Simulation summary

Calculations on the aqueous cleavage of the Si-Cl bond of SiCl2(OH)-Cl by water (helped by HF) (3 further explicit waters, etchant at 1 mol/L, associative path) with PBE0-D3(BJ)/SMD//B3LYP-D4 (remark: this method missed its lab check) yield a ΔG of the product complex vs. separated reactants (25 °C) of -21.9 kJ mol⁻¹.